TaNb2N3 (space group Cm), +3% biaxial strain in the (001) plane, other dimensions held by PET-OMAD-S (machine-learned potential) -> energy relative to the unstrained cell 39.53 meV/atom, mean in-plane stress, positive in tension 18.52 GPa
HgZnTe2 (space group P3m1) by SevenNet-l3i5 (machine-learned potential) -> volume 33 Å³/atom
CoZnO2 (space group P3m1) by rigid-ion Morse (force field) (remark: not the ground state) -> shear modulus (Hill average) 36.14 GPa, Young's modulus (Hill average) 99.44 GPa, elastic constant C11 190.8 GPa, elastic constant C12 123.3 GPa, elastic constant C13 107.5 GPa, elastic constant C33 154.2 GPa
SnHfO4 (space group I41/a, no. 88) by GW (G0W0@PBE) -> calculated band gap 4.6 eV
LaLuAl2O6 (space group Fm-3m, no. 225), in the LaBiAl2O6 lattice by WC -> calculated band gap 3.2 eV
MgZn5S6 (space group Cm), at 8 GPa by DFT-PBE -> electron effective mass 0.20 m_e
Nb3HfO8 (space group Immm, no. 71) by MACE-MPA-0 (machine-learned potential) -> transverse speed of sound in a polycrystal 3.484 km/s, elastic Debye temperature 502.9 K
Mn6AgZnN2 (space group P4/mmm), +1% uniaxial strain along [110] by RPBE -> density of states within about 0.2 eV of the Fermi level 0.768 states/eV per atom, spin polarisation near the Fermi level -9.02 %, largest spin moment on one atom 3.049 μB
CaNiSi2O6 (space group C2/c), +2% uniaxial strain along [001] by DFT-PBE -> longest distance from Si to its first shell of neighbours 1.704 Å, mean transverse strain -0.402 %
WMoS2Se2 (space group P-6m2, no. 187) by DFT (LDA) -> hole mass (harmonic mean over directions) 0.758 m_e
hafnium monosilicide (space group Cmmm, no. 65), in the TiSi lattice by DFT-PBEsol -> density of states within about 0.2 eV of the Fermi level 0.314 states/eV per atom, mean Fermi velocity 7.117 10⁵ m/s
VGa3 (space group Pm-3n, no. 223), external pressure of 15 GPa by DFT-PBEsol (remark: not the ground state; doubtful) -> magnetic moment 0.1 μB/atom
Al3Fe (space group Pm-3m, no. 221), (110)-plane biaxial strain: -2.4% by DFT-PBE (remark: doubtful) -> density 4.277 g/cm³, mean distance to the nearest neighbour 2.619 Å, shortest distance from Fe to its first shell of neighbours 2.619 Å, longest distance from Fe to its first shell of neighbours 2.737 Å, strain normal to the (110) plane 1.983 % [experimental value: unstrained Al3Fe (C2/m): density 3.89 g/cm³]
VCoSi (space group F-43m, no. 216), ε_biax = +3% in the (001) plane, all other strains zero by DFT-PBEsol (remark: doubtful) -> mean electronic relative permittivity 28.75, long-wavelength refractive index (mean over directions) 5.361
InLiO (space group P-42m, no. 111) by DFT-PBEsol -> density of states within about 0.4 eV of the Fermi level 0.270 states/eV per atom
NaCl-type barium monotelluride, +1.2% strain applied along the [001] axis by GW (G0W0@PBE) -> calculated smallest direct gap 2.875 eV
RuCu4Al7 (space group Pmmm) by DFT-r2SCAN (remark: doubtful: it includes the strain energy of another functional's geometry) -> formation energy -0.1 eV/atom
rock-salt tantalum(IV) carbide by DFT-r2SCAN -> density of states within about 0.2 eV of the Fermi level 0.305 states/eV per atom, mean Fermi velocity 9.978 10⁵ m/s
La2CoSiO6 (space group P4/mmm), on the lattice of La2CoTiO6 by vdW-DF (remark: doubtful) -> largest spin moment on one atom 1.543 μB
Sb2O2ClBr, 2D slab, uniaxial strain of +4.8% in the sheet plane, transverse to the shortest primitive vector, no Poisson relaxation by DFT-PBEsol -> calculated band gap 1.8 eV
InAlS3 (space group Cm) by SCAN -> hole mass (harmonic mean over directions) 1.330 m_e
YLuSi2O7 (space group C2, no. 5), ε_biax = +1.6% in the (001) plane, all other strains zero by DFT-PBE -> calculated smallest direct gap 4.577 eV
Zn3In2GeO8 (space group Cm, no. 8) by mBJ -> electron effective mass 0.34 m_e
InBN2 (space group R3m, no. 160) by PET-OMat-S (machine-learned potential) -> lowest optical phonon at the zone centre (negative if imaginary) 159.5 cm⁻¹
Ga5P2As3 (space group R3m), -1.5% biaxial strain in the (0001) plane by GFN1-xTB (tight binding) -> energy relative to the unstrained cell 4.489 meV/atom, mean in-plane stress, positive in tension -2.116 GPa
Ta2NbC3 (space group P-3m1, no. 164) by DFT-PBEsol -> bulk modulus 336 GPa
Li4InGe (space group P-6m2) by DFT-PBE -> formation energy -0.2 eV/atom
Ga4PAs2Sb (space group P1), P1 order with 60% unlike pairs by HSE06+D3(BJ) -> calculated band gap 0.9 eV
β-caesium chloride, -2% strain applied along the [110] axis by PET-OMAD-S (machine-learned potential) -> energy relative to the unstrained cell 0.694 meV/atom, uniaxial stress, positive in tension -0.257 GPa
Pt2Ge (space group P63/mmc, no. 194), external pressure of 6 GPa by LAK -> density of states within about 0.2 eV of the Fermi level 0.529 states/eV per atom
LaCo2Si (space group R-3m) by DFT-PBEsol -> density 7.068 g/cm³, mean distance to the nearest neighbour 2.449 Å, lattice constant a 3.969 Å, lattice constant c 14.72 Å, mean distance from the Co site to its 6 nearest neighbours 2.367 Å
W2MoSi6 (space group C222, no. 21), (001)-plane biaxial strain: +1.5% by DFT-PBEsol -> lattice constant a 4.644 Å, lattice constant b 8.052 Å, lattice constant c 6.532 Å, density 8.594 g/cm³, mean distance to the nearest neighbour 2.549 Å, shortest distance from Si to its first shell of neighbours 2.542 Å